First-principles data

HSE06 predicts that a neutral Cu vacancy (V_Cu) (6-fold site) in Cu₅La (F4̄3m) (supercell size: 24 atoms) has a DOS near EF (about ±0.4 eV) of 0.379 states/eV per atom.